Computed values

[ωB97M-V/SMD//B3LYP-D4] Si(CH3)3(NHSiH3) + H2O2 reaction yielding Si(CH3)3(OOH) + SiH3(NH2) in water, 1 M undissociated species in pure water, implicit solvent only (remark: checked against only a few measurements): Gibbs free energy of reaction at 25 °C = -27.1 kJ mol⁻¹, reaction energy (electronic, no ZPE or thermal corrections) = -24.5 kJ mol⁻¹
[LC-ωPBE-D3(BJ)/SMD//B3LYP-D4] the aqueous reaction NH2OH + SiH(OH)(SiH3)2 → Si(OH)(ONH2)(SiH3)2 + H2, undissociated molecules at 1 mol/L in pure water, no explicit solvent (remark: checked against only a few measurements): Gibbs free energy of reaction at 25 °C = -60.1 kJ mol⁻¹
[PBE0-D3(BJ)/SMD//B3LYP-D4] the aqueous reaction S(O)2(OH)(OOH) + H16Si10 (SMILES [SiH2]1[SiH]2[SiH2][SiH]3[SiH2][SiH]1[SiH2][SiH]([SiH2]2)[SiH2]3) → H16OSi10 (SMILES O1[SiH2][SiH]2[SiH2][SiH]3[SiH2][SiH]1[SiH2][SiH]([SiH2]2)[SiH2]3) + H2SO4, undissociated molecules at 1 mol/L in pure water, no explicit solvent (remark: checked against only a few measurements): Gibbs free energy of reaction at 25 °C = -460.4 kJ mol⁻¹
[ωB97M-V/C-PCM//B3LYP-D4] HCl + Ti(OH)(OSiH3)3 reaction yielding SiH3(OH) + TiCl(OH)(OSiH3)2 in water, 1 M undissociated species in pure water, implicit solvent only (remark: checked against only a few measurements): Gibbs free energy of reaction at 25 °C = -11.9 kJ mol⁻¹